Calculated properties

Q: What does HSE06 give for NaPH2Se2 (space group C2/m)?
A: The calculated lowest direct bandgap is 3.12 eV and the calculated electronic band gap E_g with SOC included is 3.06 eV.

Q: What does r2SCAN+rVV10 give for SnCsPS₄ (space group Pnma)?
A: The electric field gradient V_zz at Cs is 6.34 ×10²¹ V/m², the EFG asymmetry parameter η at the Cs site is 0.75, the magnitude of the Cs quadrupole coupling constant is 0.526 MHz, the highest nuclear quadrupole resonance frequency of cesium is 0.106 MHz, the electric field gradient V_zz at Sn is 10.1 ×10²¹ V/m² and the EFG asymmetry parameter η at the Sn site is 0.51.